corundum (aluminum oxide), O vacancy neighboring a C-on-O substitution (V_{O}–C_{O}), overall spin moment 0 μB when the defect charge is +2, 1 μB when it is +1, metastable arrangement when it is +2; r2SCAN + one-dimensional multiphonon theory with HSE06 coupling (remark: a lower electronic state was found; the carrier changes its orbital on the way; one vibration describes it poorly; from an extrapolated curve; other routes probably dominate; such values missed their lab check badly, and real capture can be far faster); direct multiphonon-emission cross section for conduction-band electron capture at 300 K, q = +2: 1.4e-17 cm²
clean wurtzite ZnO(10-10) slab, ordered monolayer of the phosphonic acid C11H25O4P (R-PO(OH)2 → RPO3H* + H*, R = 11-hydroxyundecyl, H* on a surface anion), 2-molecule cell, 3.98 molecules/nm²; rev-vdW-DF2 (remark: a proton has passed between the heads, so the equation gives their average form); gauche defect count of the molecular tails: 0 per cell; mean number of adsorbate–substrate bonds: 1.5 per molecule; average O(molecule)–Zn(surface) bond distance: 1.94 Å
InAlP2(P-4m2):Se_P 3.12%, 6.8×10²⁰ cm⁻³, ordered alloy, periodic dopants in charge state q = 0, undoped lattice parameters from r2SCAN, w/o SOC; TASK on r2SCAN geometries (remark: not checked against measurements); rigid-band Fermi level above the CBM of the pristine host at the same electron density: 0.159 eV; D(E_F) for rigid bands of the pure host at matched electron density: 4.7e+21 per eV per cm³
a-La2O3, one He atom, energetically preferred site in one glass model, centered 0.63 Å from the nearest atom of the unperturbed network, closest approach He–La at 2.69 Å; rev-vdW-DF2 on r2SCAN+rVV10 geometries (remark: not checked against measurements; a learned potential made the glass; bonds of the glass change; counted from a lower form of the glass); incorporation energy E_inc (free-gas reference, negative means bound): 0.26 eV